Calculated properties

1. Cs2RhH5 (No. 123): DFT (r2SCAN) formation energy -0.28 eV/atom
2. Mg2Al2Se5 (No. 164): DD-RSH-CAM with spin-orbit coupling theoretical band gap 2.56 eV
3. Bi2ZnO3Cl2 (No. 62): hybrid DFT (HSE06) theoretical least direct gap 4.98 eV, theoretical band gap with spin-orbit coupling 4.36 eV
4. Na6Li2Hg (No. 139): DFT (r2SCAN) formation energy -0.09 eV/atom